First-principles data

We ran r2SCAN+rVV10 on an N atom (in C9H24HfN3; bonded to 2 C and Hf; one of 2 alike) of the adsorbed product of the step O-H* + Hf(NEtMe)4 → O-Hf(NEtMe)3* + HNEtMe on ZrO₂(1̄11) (monoclinic, hydroxylated, 2.3 terminal OH + 2.3 bridging OH + 2.3 H₂O per nm²) (coverage = 0.75/nm2) (remark: the product may have lower forms) and found that its shortest bond length N-C is 1.45 Å, its longest bond length N-C is 1.46 Å, its bond length N-Hf is 2.06 Å and its height above the adsorbate-free surface's top heavy atom is 2.4 Å.
When an N atom (in C6H18N3Ti; bonded to 2 C and Ti; one of 3 alike) of the adsorbed product of the step O-H* + Ti(NMe2)4 → O-Ti(NMe2)3* + HNMe2 on Si₀.₅Ge₀.₅(100) passivated with OH on the Si end and H on the Ge end of every dimer, switching sides from one dimer to the next in the row (coverage = 0.82/nm2) is calculated with r2SCAN+rVV10 (remark: one random arrangement of the alloy; the product may have lower forms), the shortest bond length N-C is 1.44 Å, the longest bond length N-C is 1.45 Å, the bond length N-Ti is 1.89 Å and the height above the adsorbate-free surface's top heavy atom is 2.8 Å.
We ran r2SCAN+rVV10 on an N atom (in C4H12HfN2; bonded to 2 C and Hf) of the adsorbed product of the step O-H* + O-Hf(NMe2)3* → (O)2Hf(NMe2)2* + HNMe2 (earlier: Hf(NMe2)4 binds at O-H and loses NMe2 as HNMe2) on non-crystalline HfO₂ carrying 6.7 OH per nm² of surface (coverage = 0.84/nm2) (remark: one small patch, and a learned potential made the glass; the product may have lower forms) and found that its shortest bond length N-C is 1.45 Å, its longest bond length N-C is 1.46 Å, its bond length N-Hf is 2.04 Å and its height above the adsorbate-free surface's top heavy atom is 0.9 Å.